An inhibitor layer of octylphosphonic acid (bound by OctPO3H2 → PC8H18O3* + ½ H2) on bare TiN(100) (1.78 nm² cell, 0.6 molecules per nm²) was studied in r²SCAN+rVV10 (remark: its electronic state is in doubt), where its work function equals 2.78 eV.
A full inhibitor layer of (dimethylamino)trimethylsilane (bound by SiMe3(NMe2) → SiC5H14N* + ½ H2) on bare c-TaN(100) (distorted) (1.9 molecules per nm² in a 1.54 nm² surface cell) was studied in r²SCAN+rVV10 (remark: its electronic state is in doubt), where its work function equals 2.45 eV.